Computed values

r2SCAN with hybrid band edges gives the a-Hf0.7Al0.3O1.85–Si interface (remark: a learned potential made the glass; this method failed its lab check) a CBO (Hf0.7Al0.3O1.85 relative to Si) of 1.523 eV and a VBO (barrier for holes) of 3.738 eV.
r2SCAN with HSE06 band edges gives MgRh on AlN (0001) (remark: this method failed its lab check) an n-type Schottky barrier of 2.64 eV and a p-type Schottky barrier of 2.97 eV.
r2SCAN with HSE06 band edges gives AuCu3 on CdSe (0001) (remark: this method failed its lab check) an n-type Schottky barrier of 0.11 eV and a p-type Schottky barrier of 1.31 eV.
r2SCAN+rVV10 with HSE06 band edges gives the Cu (100)/single-layer PdSe2 junction (remark: the sheet didn't stay whole; this method failed a lab check: a barrier's change between two contacts, against spectra) an n-type Schottky barrier of 0.912 eV and a p-type Schottky barrier of 1.333 eV.
r2SCAN with HSE06 band edges predicts that La2Ni3 on GaN (10-10) (remark: this method failed its lab check) has an n-type Schottky barrier of 0.94 eV and a p-type Schottky barrier of 2.21 eV.
r2SCAN+rVV10 with HSE06 band edges gives cubic CdS (110) covered by monoclinic CuAl (001) (remark: this method failed a lab check: a barrier's change between two metals on one substrate) an n-type Schottky barrier of 0.09 eV and a p-type Schottky barrier of 2.03 eV.
r2SCAN+rVV10 with HSE06 band edges gives wurtz-stannite AgCd2GaS4 (100) covered by trigonal Ta2C (10-10) (remark: this method failed a lab check: a barrier's change between two metals on one substrate) an n-type Schottky barrier of 0.26 eV and a p-type Schottky barrier of 1.96 eV.
r2SCAN+rVV10 with HSE06 band edges predicts that the Zr (10-10)/single-layer WSe2 junction (remark: the sheet didn't stay whole; this method failed a lab check: a barrier's change between two contacts, against spectra) has an n-type Schottky barrier of 0.793 eV and a p-type Schottky barrier of 0.956 eV.